DFT results

Calculations on the Rh$_{Nb}$ defect in B-Nb$_{2}$O$_{5}$ in C2/c (1 in 8) with r²SCAN+D3(BJ) yield a M$_{tot}$ per cell of 2 μ_B and a largest local spin magnetic moment μ$_{spin}$ of 0.761 μ_B. Calculations on the neutral H$_{i}$ defect in PdTe in R$\bar{3}$m (28-atom cell) with vdW-DF-cx yield a DOS within ~0.4 eV of E$_{F}$ of 0.510 states/eV per atom. Calculations on Ti4WAl2C3 in R3m with optPBE-vdW yield a DOS within ~0.4 eV of E$_{F}$ of 0.359 states/eV per atom. Calculations on the Pd$_{Cu}$ defect in Hf$_{4}$CuP in P4/mcc (1 in 4) with r2SCAN yield a lattice parameter a of 6.444 angstrom, a c of 5.262 angstrom, a mean dopant-site bond length (CN = 10) of 2.772 angstrom and a change in average atomic volume of 0.808 %. With r2SCAN, we obtain for the (100) surface of ordered Ga$_{0.2}$Al$_{0.8}$As$_{0.8}$Sb$_{0.2}$ in I$\bar{4}$m2 (8.2 Å film) a specific surface energy of 0.75 J/m2. Calculations on the (110) surface of VNi$_{2}$Zn in P4/mmm (5.4 Å film) with HISS yield a DOS within ~0.2 eV of E$_{F}$ of 0.344 states/eV per atom. With DD-RSH-CAM, we obtain for the Gd$_{V}$ defect (9-fold site) in β-V$_{2}$O$_{5}$ in P2$_{1}$/m (1 in 8) a calculated largest gap near E$_{F}$ of 3.359 eV, a calculated occupied-unoccupied gap of 3.359 eV, a M$_{tot}$ per cell of 7 μ_B and a largest local spin magnetic moment μ$_{spin}$ of 6.983 μ_B. When undoped V2O5 (Pmmn) is measured, the band gap is 2.1 eV. Calculations on the Br$_{Se}$ defect in ordered Cd$_{0.125}$Zn$_{0.875}$S$_{0.875}$Se$_{0.125}$ in P3m1 (1 in 4) with HSE06 yield a calculated occupied-unoccupied gap of 0.000 eV.